Crystal	System	Method	Remark	Result
bare Mo(110)	MoO2Br2 adsorbed on a full inhibitor layer of acetic acid (bound by AcOH → C2H3O* + O* + ½ H2; 3.9 per nm²), less one molecule per cell,, 1.54 nm² cell	r²SCAN+rVV10	-	shortest distance from the molecule's Mo to the surface's Mo 2.83 Å
bare W(110)	H2 adsorbed on a full inhibitor layer of ethanethiol (bound by EtSH → C2H5S* + ½ H2; 6.1 per nm²), 1.48 nm² cell	r²SCAN+rVV10	this method missed its lab check on layers' densities and losses	molecular adsorption energy (negative if bound) -0.03 eV